DFT results

## HF-mediated cleavage, with HCl, of the Si–O bond in the SiO_xN_y cluster Si(NH2)3–OSiH3 in aqueous solution, 3 additional explicit water molecules, 1 M preassociated etchant, associative pathway
ωB97M-V/C-PCM//B3LYP-D4 results
remark: this method missed its lab check; probably overstates the barrier, as another protonated group would leave first
Gibbs energy barrier at 25 °C (largest rise from the reactants or any minimum reached first, even off the path): 95.4 kJ/mol
log10 of the Eyring rate per bond in s⁻¹ (25 °C, 1 mol/L of preassociated etchant): -3.9

## monoclinic ZrO2 [P21/c], Y on Zr's site next to Y on Zr's site, charge 0, atom: O with 1 O at 1.49 Å, 2 Zr at 2.24 to 2.26 Å and 1 Y at 2.34 Å, 2.3 Å from the defect
HSE06 ΔSCF on r2SCAN geometries results
remark: such values missed their lab check
core-level O 1s binding-energy shift (relative to the same site in the perfect crystal): 2.96 eV
core-level O 1s binding-energy shift (relative to the mean over O's sites in the perfect crystal): 2.71 eV

## wurtzite GaN [P63mc], Be on Ga's site next to Mg on Ga's site, net spin 1 μB at charge +1 and 0 μB at charge 0
HSE06 hybrid DFT results
remark: one charge is never the lowest (negative U); the spin is unsure; from an extrapolated curve; such values missed their lab check
relaxation energy (charge +1, from the geometry of charge 0): 1.03 eV
Huang Rhys factor (charge +1, from the geometry of charge 0): 19

## the reaction Co(EtCp)2(g) + 5 CH3CH(CH3)OH(g) → Co(s) + 5 CH3C(CH3)O(g) + 7 C2H4(g)
rev-vdW-DF2 results
remark: this method missed its lab check, putting depositions too far uphill
electronic reaction energy: 5.62 eV
reaction free energy with each gas at 1 bar (200 °C): -0.25 eV
reaction free energy with each gas at 1 bar (300 °C): -1.32 eV
reaction free energy with each gas at 1 bar (400 °C): -2.38 eV

## WSi2 [I4/mmm], interstitial He, most stable site, He next to 4 Si
r2SCAN meta-GGA results
shortest He-Si distance: 1.89 Å
distance of He from the nearest ideal Si site: 1.74 Å

## reaction of TaF5 with PH3 to form Ta(PH2)F4 and HF in the gas phase
ωB97M-V//ωB97X-D3(BJ) results
remark: this method missed its lab check on activation energies; the saddle lies below the separated products
activation enthalpy at 298 K (from separated reactants, singlet path): 116.7 kJ/mol

## the aqueous oxidation of the Si-C bond of Si(OH)F2-CH3 (a cluster model of a low-k organosilicate) by H2O2 with F⁻, 3 further explicit waters, etchant at 1 mol/L, its parts already together, multistep oxidation
ωB97M-V/C-PCM//B3LYP-D4 results
remark: this method missed its lab check; probably too high, as this functional overestimates saddles with a long O-O bond
Gibbs energy barrier at 25 °C (largest rise from the reactants or any minimum reached first): 128.5 kJ/mol
log10 of the Eyring rate per bond in s⁻¹ (25 °C, 1 mol/L of preassociated etchant): -9.7

## added Ru atom in a-SiBCN (8% H), q = -1, EF = Eg/2 above the VBM, average of the lowest-energy sites of all cells
DD-PBE0 on r2SCAN geometries results
remark: not checked against measurements; the glass is a bond-switching model; charge or spin leaves the guest in some cells; the guest binds to a flaw of the glass in some cells; the glass settled further in some cells
solution energy (against a free Ru atom): -3.24 eV

## zb-GaN:Sr,Sn with Sr on 4.17% and Sn on 4.17% of cation sites, zero pressure, one Ga44Sr2Sn2N48 SQS
r2SCAN+rVV10 results
remark: not checked against measurements
lattice constant a: 4.550 Å

## aqueous conversion of [Fe(CH2N5)2(H2O)4] (octahedral, quintet, ligand bound by 2 ring N) to [Fe(CH2N5)(CH3N5)(OH)(H2O)3] (octahedral, quintet, ligand bound by 2 ring N, protonated at ring N), balanced by liquid water; ligand, in any protonation state: 5-aminotetrazolate
PBE0-D3(BJ)/SMD//B3LYP-D4 with no outer waters results
remark: not checked against measurements
standard Gibbs energy change at 25 °C: 19.6 kJ/mol

## cubic C (carbon) [Fd-3m, cubic], Ni in an interstitial position, q = +1, 1 unpaired spin, without phonon-carrier scattering
r2SCAN + T-matrix and Boltzmann transport results
remark: this method missed its lab check on dopants that give free carriers; leaves out scattering by the defect's spin or reorientation; may not be converged in the phonon mesh; rough, as it's largely extrapolated to long waves; rough, as its electronic state depends on the k-points; rough, as an atom is too loosely held to be harmonic
lattice thermal conductivity at 300 K (1e21 defects/cm³): 76.6 W/(m K)

## O vacancy near the SiO2/polar-GaN interfaces, 1.1 Å into the amorphous SiO2 from interface 2, the N face, (000-1), of GaN against SiO2, total charge 0, reaction: Si-Si + a free H atom → Si• + H-Si, or a bridge of H
HSE06 + transition-state theory with a kT/h prefactor results
remark: one path at one site in one model; not checked against measurements
log10 of the zero-point-corrected forward rate per second (at 125 °C): 2.8
log10 of the zero-point-corrected forward rate per second (at 400 °C): 7.1
log10 of the zero-point-corrected reverse rate per second (at 125 °C): -7.9
log10 of the zero-point-corrected reverse rate per second (at 400 °C): 0.9